Ba4As2BrCl in P2/m / r²SCAN+rVV10 shifted to the HSE06 gap / refractive index at long wavelengths: 2.37 / electronic permittivity: 5.64 / refractive index at 589 nm: 2.72 / birefringence at long wavelengths: 0.020 / birefringence at 589 nm: 0.005 / onset of direct absorption at 1 per μm: 1.75 eV
Ag3F4 in I-42d / r²SCAN shifted to the HSE06 gap / refractive index at long wavelengths: 2.43 / electronic permittivity: 5.90 / refractive index at 589 nm: 2.89 / birefringence at long wavelengths: 0.630 / birefringence at 589 nm: 2.119 / onset of direct absorption at 1 per μm: 1.67 eV
Rb2LiRhH6 in P-3m1 / r²SCAN shifted to the HSE06 gap / refractive index at long wavelengths: 1.76 / electronic permittivity: 3.11 / refractive index at 589 nm: 1.81 / birefringence at long wavelengths: 0.050 / birefringence at 589 nm: 0.060 / Abbe number: 25
RbAsIF3 in P-1 / r²SCAN shifted to the HSE06 gap / refractive index at long wavelengths: 1.79 / electronic permittivity: 3.19 / refractive index at 589 nm: 1.84 / birefringence at long wavelengths: 0.162 / birefringence at 589 nm: 0.199 / Abbe number: 18
CaWF5 in P21/c / r²SCAN+U shifted to the HSE06 gap / refractive index at long wavelengths: 1.53 / electronic permittivity: 2.34 / refractive index at 589 nm: 1.54 / birefringence at long wavelengths: 0.005 / birefringence at 589 nm: 0.004 / Abbe number: 57
Nd3BiO4Cl4 in Pmm2 / r²SCAN shifted to the HSE06 gap / refractive index at long wavelengths: 2.06 / electronic permittivity: 4.25 / refractive index at 589 nm: 2.11 / birefringence at long wavelengths: 0.056 / birefringence at 589 nm: 0.058 / Abbe number: 34
BiCuP2Se6 in R-3 / r²SCAN shifted to the HSE06 gap + SOC / refractive index at long wavelengths: 3.13 / electronic permittivity: 9.78 / refractive index at 589 nm: 4.23 / birefringence at long wavelengths: 0.522 / birefringence at 589 nm: 1.010 / onset of direct absorption at 1 per μm: 1.92 eV
NaIrIO6 in P312 / r²SCAN shifted to the HSE06 gap / refractive index at long wavelengths: 2.39 / electronic permittivity: 5.72 / refractive index at 589 nm: 2.14 / birefringence at long wavelengths: 0.664 / birefringence at 589 nm: 0.822 / onset of direct absorption at 1 per μm: 1.68 eV
TlAuH2F8 in P-1 / r²SCAN+rVV10 shifted to the HSE06 gap / refractive index at long wavelengths: 1.72 / electronic permittivity: 2.95 / refractive index at 589 nm: 1.76 / birefringence at long wavelengths: 0.246 / birefringence at 589 nm: 0.275 / onset of direct absorption at 1 per μm: 3.18 eV
Ba6SnGe2 in Immm / r²SCAN shifted to the HSE06 gap / refractive index at long wavelengths: 4.17 / electronic permittivity: 17.4 / refractive index at 589 nm: 3.45 / birefringence at long wavelengths: 0.042 / birefringence at 589 nm: 0.575 / onset of direct absorption at 1 per μm: 0.72 eV
C8H4O6U in C2/c / r²SCAN+rVV10 shifted to the HSE06 gap / refractive index at long wavelengths: 1.85 / electronic permittivity: 3.41 / refractive index at 589 nm: 1.90 / birefringence at long wavelengths: 0.315 / birefringence at 589 nm: 0.364 / Abbe number: 20
C11H12N2O9 in P-1 / r²SCAN+rVV10 shifted to the HSE06 gap / refractive index at long wavelengths: 1.76 / electronic permittivity: 3.09 / refractive index at 589 nm: 1.81 / birefringence at long wavelengths: 0.429 / birefringence at 589 nm: 0.498 / Abbe number: 17
K3Sr2AmO6 in C2/m / r²SCAN shifted to the HSE06 gap / refractive index at long wavelengths: 1.85 / electronic permittivity: 3.41 / refractive index at 589 nm: 1.90 / birefringence at long wavelengths: 0.063 / birefringence at 589 nm: 0.075 / Abbe number: 20
Rb3Na2NpO6 in C2/m / r²SCAN shifted to the HSE06 gap + SOC / refractive index at long wavelengths: 1.83 / electronic permittivity: 3.36 / refractive index at 589 nm: 1.88 / birefringence at long wavelengths: 0.010 / birefringence at 589 nm: 0.010 / Abbe number: 20
Ce2BeS4 in P21/m / r²SCAN shifted to the HSE06 gap / refractive index at long wavelengths: 2.46 / electronic permittivity: 6.03 / refractive index at 589 nm: 2.63 / birefringence at long wavelengths: 0.136 / birefringence at 589 nm: 0.241 / onset of direct absorption at 1 per μm: 1.93 eV
CaSn2S4 in Ama2 / r²SCAN+rVV10 shifted to the HSE06 gap / refractive index at long wavelengths: 2.80 / electronic permittivity: 7.86 / refractive index at 589 nm: 3.27 / birefringence at long wavelengths: 0.209 / birefringence at 589 nm: 0.370 / onset of direct absorption at 1 per μm: 2.36 eV
LiTl3V2Cl9 in C2/m / r²SCAN+U shifted to the HSE06 gap / refractive index at long wavelengths: 2.64 / electronic permittivity: 6.97 / refractive index at 589 nm: 2.01 / birefringence at long wavelengths: 1.541 / birefringence at 589 nm: 0.293 / onset of direct absorption at 1 per μm: 0.69 eV
PbInCrCl6 in P312 / r²SCAN+U+rVV10 shifted to the HSE06 gap / refractive index at long wavelengths: 2.06 / electronic permittivity: 4.25 / refractive index at 589 nm: 2.27 / birefringence at long wavelengths: 0.036 / birefringence at 589 nm: 0.009 / onset of direct absorption at 1 per μm: 2.46 eV
C12H16BrNO3 in P-1 / r²SCAN+rVV10 shifted to the HSE06 gap / refractive index at long wavelengths: 1.68 / electronic permittivity: 2.82 / refractive index at 589 nm: 1.70 / birefringence at long wavelengths: 0.221 / birefringence at 589 nm: 0.245 / Abbe number: 40
Na3LiTi2F12 in P-421c / r²SCAN shifted to the HSE06 gap / refractive index at long wavelengths: 1.47 / electronic permittivity: 2.17 / refractive index at 589 nm: 1.49 / birefringence at long wavelengths: 0.002 / birefringence at 589 nm: 0.002 / Abbe number: 52
CaZnMn3Si5O15 in P-1 / r²SCAN+U shifted to the HSE06 gap / refractive index at long wavelengths: 1.70 / electronic permittivity: 2.88 / refractive index at 589 nm: 1.71 / birefringence at long wavelengths: 0.010 / birefringence at 589 nm: 0.010 / Abbe number: 59
Tl2CdFeCl6 in P4mm / r²SCAN+U+rVV10 shifted to the HSE06 gap / refractive index at long wavelengths: 2.00 / electronic permittivity: 4.01 / refractive index at 589 nm: 2.06 / birefringence at long wavelengths: 0.018 / birefringence at 589 nm: 0.023 / Abbe number: 24
Ba2MgTe3 in Pnma / r²SCAN+rVV10 shifted to the HSE06 gap / refractive index at long wavelengths: 2.42 / electronic permittivity: 5.86 / refractive index at 589 nm: 2.61 / birefringence at long wavelengths: 0.009 / birefringence at 589 nm: 0.019 / onset of direct absorption at 1 per μm: 2.72 eV
BaYAuS3 in Cmcm / r²SCAN shifted to the HSE06 gap / refractive index at long wavelengths: 2.52 / electronic permittivity: 6.38 / refractive index at 589 nm: 2.70 / birefringence at long wavelengths: 0.075 / birefringence at 589 nm: 0.093 / onset of direct absorption at 1 per μm: 2.79 eV
CaPb2SnBr8 in P2/m / r²SCAN+rVV10 shifted to the HSE06 gap / refractive index at long wavelengths: 2.14 / electronic permittivity: 4.56 / refractive index at 589 nm: 2.25 / birefringence at long wavelengths: 0.034 / birefringence at 589 nm: 0.036 / Abbe number: 12
Rb2CdZn2S4 in C2/m / r²SCAN+rVV10 shifted to the HSE06 gap / refractive index at long wavelengths: 2.17 / electronic permittivity: 4.69 / refractive index at 589 nm: 2.25 / birefringence at long wavelengths: 0.070 / birefringence at 589 nm: 0.084 / Abbe number: 18
C2H12O4S in P21/c / r²SCAN+rVV10 shifted to the HSE06 gap / refractive index at long wavelengths: 1.55 / electronic permittivity: 2.40 / refractive index at 589 nm: 1.56 / birefringence at long wavelengths: 0.067 / birefringence at 589 nm: 0.070 / Abbe number: 59
Cs2MgSn in Cmcm / r²SCAN shifted to the HSE06 gap / refractive index at long wavelengths: 3.09 / electronic permittivity: 9.56 / refractive index at 589 nm: 3.63 / birefringence at long wavelengths: 0.571 / birefringence at 589 nm: 1.534 / onset of direct absorption at 1 per μm: 1.12 eV
Na2MnThSe4 in P2/m / r²SCAN+rVV10 shifted to the HSE06 gap / refractive index at long wavelengths: 2.44 / electronic permittivity: 5.94 / refractive index at 589 nm: 2.62 / birefringence at long wavelengths: 0.170 / birefringence at 589 nm: 0.244 / onset of direct absorption at 1 per μm: 2.68 eV
C5H8N12O5 in P-1 / r²SCAN+rVV10 shifted to the HSE06 gap / refractive index at long wavelengths: 1.82 / electronic permittivity: 3.33 / refractive index at 589 nm: 1.88 / birefringence at long wavelengths: 0.549 / birefringence at 589 nm: 0.616 / Abbe number: 18
Cs2PaBr6 in Fm-3m / r²SCAN+rVV10 shifted to the HSE06 gap / refractive index at long wavelengths: 1.75 / electronic permittivity: 3.07 / refractive index at 589 nm: 1.78 / Abbe number: 40 / onset of direct absorption at 1 per μm: 4.41 eV / calculated onset above band gap: 1.11 eV
BiCu3Cr4O12 in Im-3 / r²SCAN+U shifted to the HSE06 gap / refractive index at long wavelengths: 3.10 / electronic permittivity: 9.63 / refractive index at 589 nm: 3.64 / onset of direct absorption at 1 per μm: 1.76 eV / calculated onset above band gap: 0.17 eV / onset of direct absorption at 10 per μm: 1.81 eV